Computed values

* Zr2N (P42/mnm), (100) surface, 8.1 Å film: CHGNet 0.3.0 (machine-learned potential) surface energy per unit area 1.22 J m-2
* PdSn4 (Ccce, orthorhombic), (001) slab, film thickness 6.4 Å: PET-OMAD-S (machine-learned potential) surface energy per unit area 0.74 J m-2
* dirhodium trioxide (R-3c, rhombohedral), (0001) slab, film thickness 6.9 Å: r2SCAN (remark: doubtful: it includes the strain energy of another functional's geometry) surface energy per unit area 1.60 J m-2
* tantalum monoarsenide (I4_1md, tetragonal), (110) slab, film thickness 7.3 Å: PBEsol surface energy per unit area 2.19 J m-2